DFT results

Formula & Symmetry & System & Theory & Remark & Result \\
\hline
Ba$_3$SrTa$_2$O$_9$ & P6$_3$/m & N-on-O substitution (5-fold site), 1 of 18 replaced & DFT-HSE06 & - & theoretical occupied-unoccupied gap 2.161 eV; net magnetic moment of the simulation cell (spin only) 1 μ_B; maximum site-projected spin moment 0.551 μ_B \\
Cd2Sn2PSb3 & C2 & - & DFT-r2SCAN & - & theoretical occupied-unoccupied gap 0.022 eV \\
Mo2S3Te & P2/m & neutral S vacancy (site 1 of 3), 24-atom cell & SCAN+rVV10 & - & theoretical occupied-unoccupied gap 0.024 eV \\
SnGe$_5$Si$_2$ & Pm & - & GFN1-xTB (tight binding) & - & theoretical occupied-unoccupied gap 0.000 eV \\
InAsO$_4$ & Cmcm & Pb-on-In substitution, 1 of 8 replaced & HSE12s & - & theoretical occupied-unoccupied gap 0.854 eV; net magnetic moment of the simulation cell (spin only) 1 μ_B; maximum site-projected spin moment 0.233 μ_B \\
InGaAsSb & Cm & neutral In antisite on the Ga site (site 1 of 3), 36-atom supercell & DFT-HSE06 & - & theoretical occupied-unoccupied gap 0.118 eV \\
BaHBr$_2$ & P2/m & Eu-on-Ba substitution (10-fold site), 1 of 8 replaced & B3PW91 & - & theoretical occupied-unoccupied gap 3.803 eV; net magnetic moment of the simulation cell (spin only) 7 μ_B; maximum site-projected spin moment 6.735 μ_B \\
BaUO$_4$ & Pbcm & neutral O vacancy (site 2 of 3), 24-atom supercell & DFT-HSE06 & - & theoretical occupied-unoccupied gap 1.540 eV; net magnetic moment of the simulation cell (spin only) 2 μ_B; maximum site-projected spin moment 0.922 μ_B \\
Rb$_4$Au$_2$SbBi & Amm2 & neutral Au antisite on the Sb site, 32-atom supercell & DFT-HSE06 & - & theoretical occupied-unoccupied gap 0.000 eV \\
LiBrF$_4$ & I$\bar{4}$ & neutral native Br interstitial, 48-atom supercell & r2SCAN+D4 & - & theoretical occupied-unoccupied gap 0.000 eV \\
AsOF & P2$_1$/c & Ge-on-As substitution, 1 of 8 replaced & DD-r2SCANH & - & theoretical occupied-unoccupied gap 4.413 eV; net magnetic moment of the simulation cell (spin only) 1 μ_B; maximum site-projected spin moment 0.176 μ_B \\
TiSnPt2S8 & P2/m & - & optB88-vdW & - & theoretical occupied-unoccupied gap 0.000 eV \\
GeCu2O4 & Fddd & Mo substituting for Ge, 1 in 4 & DFT-PBEsol & - & theoretical occupied-unoccupied gap 0.000 eV \\
TiSn2Pt2Se10 & P3m1 & Nb substituting for Pt (site 1 of 2), 1 in 6 & rVV10 & - & theoretical occupied-unoccupied gap 0.000 eV \\
In$_5$Al$_2$As$_7$ & I$\bar{4}$m2 & - & AM05 & - & theoretical occupied-unoccupied gap 0.167 eV \\
In4Al2As5Sb & P3m1 & neutral Sb interstitial, 36-atom cell & DFT-HSE06 & - & theoretical occupied-unoccupied gap 0.000 eV \\
MgPb$_2$SnTe$_4$ & P2/m & Au-on-Pb substitution (site 1 of 2), 1 of 8 replaced & DFT-PBEsol & - & theoretical occupied-unoccupied gap 0.000 eV \\
Cu$_3$Nb$_2$O$_8$ & P$\bar{1}$ & Ti-on-Nb substitution, 1 of 4 replaced & DFT-HSE06 & not the ground state & theoretical occupied-unoccupied gap 1.516 eV; net magnetic moment of the simulation cell (spin only) 5 μ_B; maximum site-projected spin moment 0.745 μ_B \\
zinc-blende HgSe & F-43m & Al substituting for Hg, 1 in 16 & DFT-HSE06 & - & theoretical occupied-unoccupied gap 0.000 eV \\
rock-salt YN & Fm$\bar{3}$m & - & revTPSS & - & theoretical occupied-unoccupied gap 0.142 eV \\
Hf2Zr2TiSe10 & P3m1 & neutral Hf vacancy (site 2 of 2), 45-atom cell & r2SCAN+rVV10 & - & theoretical occupied-unoccupied gap 0.000 eV \\
Al4CO4 & Cmc21 & Pd substituting for Al (site 2 of 3), 1 in 24 & AM05 & - & theoretical occupied-unoccupied gap 0.363 eV \\
RbSbO$_2$ & C2/c & neutral Sb vacancy, 32-atom supercell & DFT-PBEsol & - & theoretical occupied-unoccupied gap 0.444 eV \\
Ta$_3$Nb$_5$P$_8$ & Amm2 & neutral Ta antisite on the Nb site (site 2 of 4), 32-atom supercell & r2SCAN+D3(BJ)-ATM & - & theoretical occupied-unoccupied gap 0.000 eV \\